We ran r²SCAN on the (10-1) surface of Ca5CuO6 [C2/m] (ending in O over Ca5CuO4) and found that its E_CBM − E_SS (lowest unoccupied surface state) is 0.42 eV and its mean of the two principal surface stresses (tension positive) is 1.0 N/m. We ran r2SCAN+U on a (0 0 1) slab of potassium ferrate(V) (K3FeO4) [Pnma, #62] (outermost layer K2O, subsurface O) and found that its E_CBM − E_SS (lowest unoccupied surface state) is 0.16 eV and its mean of the two principal surface stresses (tension positive) is 0.2 N/m. When a (10-11) slab of DyOPZn [R-3m, #166] (outermost layer Zn, subsurface P and O) is calculated with r²SCAN (remark: 4f levels left out), the E_CBM − E_SS (lowest unoccupied surface state) is 1.05 eV and the mean of the two principal surface stresses (tension positive) is 0.3 N/m. We ran r²SCAN on a (1 0 1) slab of Cu4Se4Ti [I-42m, #121] (outermost layer half a layer of Cu, subsurface Se, Cu, Se and CuTi) and found that its E_CBM − E_SS (lowest unoccupied surface state) is 0.19 eV and its mean of the two principal surface stresses (tension positive) is -0.7 N/m. We ran r2SCAN+rVV10 on a (1 1 0) slab of AgBiK2 [Cmcm, #63] (outermost layer K, subsurface Bi) and found that its E_CBM − E_SS (lowest unoccupied surface state) is 0.17 eV and its mean of the two principal surface stresses (tension positive) is 0.4 N/m. When a (0 1 0) slab of As2Cs4MnS8 [P-1, #2] (outermost layer Cs, subsurface S) is calculated with r2SCAN+rVV10, the E_CBM − E_SS (lowest unoccupied surface state) is 1.35 eV and the mean of the two principal surface stresses (tension positive) is 0.1 N/m. We ran r2SCAN+rVV10 on a (0 1 0) slab of AsCaSbSrZn [Cmc21, #36] (outermost layer Sr, subsurface As) and found that its E_CBM − E_SS (lowest unoccupied surface state) is 0.20 eV and its mean of the two principal surface stresses (tension positive) is -0.1 N/m. When a (1 0 3) slab of Ca3Mn2O6 [I4/mmm, #139] (outermost layer Ca, subsurface 2 O) is calculated with r2SCAN+U, the E_CBM − E_SS (lowest unoccupied surface state) is 0.52 eV and the mean of the two principal surface stresses (tension positive) is 0.0 N/m. We ran r2SCAN+U on the (100) surface of LaV(PO4)2 [C2] (ending in O over O) and found that its E_CBM − E_SS (lowest unoccupied surface state) is 0.16 eV and its mean of the two principal surface stresses (tension positive) is 1.5 N/m. We ran r²SCAN on the (0001) surface of CaTi4(PO4)6 [R-3] (ending in Ti over 3 O) and found that its E_CBM − E_SS (lowest unoccupied surface state) is 0.27 eV and its mean of the two principal surface stresses (tension positive) is 2.0 N/m. We ran r2SCAN+U on a (0 0 1) slab of pseudobrookite ferric titanate (outermost layer Fe, subsurface O) and found that its E_CBM − E_SS (lowest unoccupied surface state) is 0.41 eV and its mean of the two principal surface stresses (tension positive) is 1.3 N/m. When a (11-23) slab of ilmenite-type zinc metasilicate (outermost layer Zn, subsurface 2 O) is calculated with r²SCAN, the E_CBM − E_SS (lowest unoccupied surface state) is 0.66 eV and the mean of the two principal surface stresses (tension positive) is -0.2 N/m. When a (1 1 0) slab of AsB2P [I-42d, #122] (outermost layer AsB2P, subsurface AsB2P) is calculated with r²SCAN, the E_CBM − E_SS (lowest unoccupied surface state) is 0.81 eV and the mean of the two principal surface stresses (tension positive) is 0.2 N/m. We ran r2SCAN+U on a (0 1 0) slab of CoFeO5P [Pnma, #62] (outermost layer half a layer of Co, subsurface O) and found that its E_CBM − E_SS (lowest unoccupied surface state) is 0.16 eV and its mean of the two principal surface stresses (tension positive) is 0.9 N/m. When a (1 0 2) slab of As4Ga2MgSi [I-42m, #121] (outermost layer As4Ga2MgSi, subsurface As4Ga2MgSi) is calculated with r²SCAN, the E_CBM − E_SS (lowest unoccupied surface state) is 0.17 eV and the mean of the two principal surface stresses (tension positive) is 0.6 N/m. When the (100) surface of Ba2Ag(PO4)2 [C2/m] (ending in half a plane of Ag over O) is calculated with r²SCAN, the E_CBM − E_SS (lowest unoccupied surface state) is 0.24 eV and the mean of the two principal surface stresses (tension positive) is 0.3 N/m. We ran r²SCAN on a (0 1 0) slab of strontium thioaluminate (SrAl2S4) [Cccm, #66] (outermost layer half a layer of Sr, subsurface S) and found that its E_CBM − E_SS (lowest unoccupied surface state) is 0.45 eV and its mean of the two principal surface stresses (tension positive) is -0.2 N/m. When the (110) surface of CrNbF6 [I4/mmm] (ending in half a plane of F over CrNbF4) is calculated with r2SCAN+U, the E_CBM − E_SS (lowest unoccupied surface state) is 0.33 eV and the mean of the two principal surface stresses (tension positive) is 2.7 N/m. When a (21-30) slab of gallium nitride (GaN) (outermost layer GaN, subsurface GaN) is calculated with r²SCAN, the E_CBM − E_SS (lowest unoccupied surface state) is 0.13 eV and the mean of the two principal surface stresses (tension positive) is -0.9 N/m. When the (110) surface of Cu2O [Pn-3m] (ending in half a plane of Cu over CuO) is calculated with r²SCAN, the E_CBM − E_SS (lowest unoccupied surface state) is 0.17 eV and the mean of the two principal surface stresses (tension positive) is 1.0 N/m. When the (101) surface of Mg4MnO5 [C2/m] (ending in Mg4MnO5 over Mg4MnO5) is calculated with r2SCAN+U, the E_CBM − E_SS (lowest unoccupied surface state) is 0.95 eV and the mean of the two principal surface stresses (tension positive) is 3.6 N/m. When the (010) surface of Na3AlP2 [Ibam] (ending in Na over P) is calculated with r²SCAN, the E_CBM − E_SS (lowest unoccupied surface state) is 0.12 eV and the mean of the two principal surface stresses (tension positive) is 0.7 N/m. We ran r²SCAN on a (10-11) slab of LaO6RhSr3 [R-3c, #167] (outermost layer half a layer of Rh, subsurface O) and found that its E_CBM − E_SS (lowest unoccupied surface state) is 1.56 eV and its mean of the two principal surface stresses (tension positive) is -0.3 N/m. We ran r²SCAN on a (10-17) slab of ordered Mg0.5Zn0.5O [R-3m, #166] (outermost layer half a layer of Zn, subsurface O) and found that its E_CBM − E_SS (lowest unoccupied surface state) is 0.82 eV and its mean of the two principal surface stresses (tension positive) is 1.4 N/m.